Computed values

Within rVV10, AuCaSb in P63mc ((10-10) biaxial strain, ε = +1.6%) is found to have a D(E) averaged from about 0.2 eV below to about 0.2 eV above EF of 0.096 states/eV per atom.

Within rVV10, TaSnTiS6 in P3m1 (uniaxial strain ε = -0.5% along [11-20]) is found to have a D(E) averaged from about 0.2 eV below to about 0.2 eV above EF of 0.334 states/eV per atom, an energy relative to the unstrained structure of 0.200 meV per atom and a uniaxial stress σ (positive in tension) of -0.635 GPa.

PdRuSc2 in Fm-3m was studied in DFT (LDA), where its D(E) averaged from about 0.2 eV below to about 0.2 eV above EF equals 0.390 states/eV per atom and its average electron speed at the Fermi level equals 4.724 10⁵ m/s.

Within SCAN, CoTa in P4/mmm (with the lattice vectors of TaPd) is found to have a D(E) averaged from about 0.2 eV below to about 0.2 eV above EF of 1.023 states/eV per atom, an average electron speed at the Fermi level of 4.331 10⁵ m/s, a spin polarization around the Fermi energy of -19.19 % and a highest spin moment of any atom of 1.502 μB.

Zn5Ag in Cmmm ((001) biaxial strain, ε = -2.4%) was studied in DFT-r2SCAN, where its D(E) averaged from about 0.2 eV below to about 0.2 eV above EF equals 0.283 states/eV per atom and its average in-plane stress (σxx + σyy)/2 (tensile > 0) equals -2.836 GPa.

Within DFT-PBEsol, NiW3Ta2 in C2 (under 8 GPa pressure) is found to have a D(E) averaged from about 0.2 eV below to about 0.2 eV above EF of 0.886 states/eV per atom.

NiGd2CaO5 in Immm was studied in DFT-PBEsol, where its D(E) averaged from about 0.2 eV below to about 0.2 eV above EF equals 0.294 states/eV per atom, its spin polarization around the Fermi energy equals -68.52 % and its highest spin moment of any atom equals 6.766 μB.

Experimentally, unstrained Fe2O3 (α, corundum, R-3c) has an ordered moment of 5 μB (for Fe, approximate, neutron diffraction). post-perovskite Fe2O3 in Cmcm (-2.4% biaxial strain in the (001) plane) was studied in DFT-PBEsol, where its D(E) averaged from about 0.2 eV below to about 0.2 eV above EF equals 0.765 states/eV per atom, its spin polarization around the Fermi energy equals -83.00 % and its highest spin moment of any atom equals 3.685 μB.